First-principles data

Compound & System & Method & Remark & ²⁹Si isotropic hf coupling (Axx + Ayy + Azz)/3 [MHz] & b(²⁹Si) (A∥ = a + 2b) [MHz] \\
\hline
4H-CSi & B-on-Si substitution next to a vanadium-on-Si substitution, 4H polytype, charge -1, spin 1/2, on the hexagonal site of Si and the quasi-cubic site of Si, about C1 symmetry, nucleus: Si with 4 C at 1.88 to 1.90 Å, 3.01 Å from the atom with the most spin & r2SCAN on HSE06 geometries & the isotropic part lacks core polarization & -29.4 & -1.22 \\